Calculated properties

RuIr, (0001) film, ~9 Å slab cut parallel to {0001} of the hexagonal parent structure, with Ag occupying the outermost Ir sites / PBE / calculated VBM–CBM gap: 0.00 eV
NaCuSe(100) slab [P4/nmm, tetragonal], 10.1-Å-thick slab / revPBE / calculated VBM–CBM gap: 0.18 eV
cobalt metal, (001) film, approx. thickness 14 Å, Rh instead of the outermost Co / PBEsol / calculated VBM–CBM gap: 0.00 eV
LN-type zinc tin trioxide / HSE06 / calculated VBM–CBM gap: 3.01 eV; vs measured: band gap = 3.4 eV
B1 magnesium selenide(110) slab, 7.8-Å-thick slab / HSE06 / calculated VBM–CBM gap: 2.16 eV; vs measured: bulk MgSe (zinc blende, F-43m): band gap = 4.05 eV (300 K)
NaAg3C2O6 [P-3m1] / r2SCAN / calculated VBM–CBM gap: 1.14 eV
SnSeTe(11-20) slab [P3m1, trigonal], 8.3-Å-thick slab / PBE / calculated VBM–CBM gap: 0.00 eV
CoAl₆(001) slab [C2/m, monoclinic], 19.0-Å-thick slab / optB88-vdW / calculated VBM–CBM gap: 0.00 eV
TaMnSi₄(100) slab [C2/m, monoclinic], 15.6-Å-thick slab / PBEsol / calculated VBM–CBM gap: 0.00 eV
Ta₂RuCo(110) slab [P4/mmm, tetragonal], 6.4-Å-thick slab / r2SCAN (remark: not the ground state) / calculated VBM–CBM gap: 0.00 eV
ZrSiC2 [P63mc], (10-10) surface, 11.5 Å film / PBE / calculated VBM–CBM gap: 0.16 eV
RuNiPtAl3 [C2/m] / SCAN / calculated VBM–CBM gap: 0.00 eV
arsenopyrite-type RuSbTe / HSE06 / calculated VBM–CBM gap: 1.23 eV; vs measured: band gap = 0.5 eV (thermal gap, from data above 500 K, resistivity vs temperature)
TaSnSe4 [C2/m], sheet, 1 layer / PBE / calculated VBM–CBM gap: 0.00 eV
GeSiO₄ [Pmmm, orthorhombic] / HSE06@PBE / calculated VBM–CBM gap: 4.93 eV
Na4MgTe2Cl2 [I4/mmm], (100) surface, 11.8 Å film / HSEsol / calculated VBM–CBM gap: 2.13 eV